chromium(III) selenide (R-3c, no. 167) | r2SCAN | theoretical VBM–CBM gap 0.17 eV
CsReN2S (Pbcm, no. 57) | r2SCAN | theoretical VBM–CBM gap 1.46 eV
Hf2Ga (I4/mcm) | PBE | theoretical VBM–CBM gap 0.00 eV [measured: band gap 0 eV (C16 (Al2Cu type), a metal, no gap)]
Mg4TiSi3O12 (P1, no. 1) | HSE06 | theoretical VBM–CBM gap 5.87 eV
Mn6CuZnC2 (Fm-3m, no. 225) | r2SCAN | theoretical VBM–CBM gap 0.00 eV
TlW6Br9Cl4 (Imm2, no. 44) | DD-RSH-CAM with spin-orbit coupling | theoretical VBM–CBM gap 3.53 eV
cubic Ti3Sb | PBEsol | theoretical VBM–CBM gap 0.00 eV [measured: band gap 0 eV (A15, a metal, no gap)]
K3ZnP2H (Cm, no. 8) | HSE06 | theoretical VBM–CBM gap 2.07 eV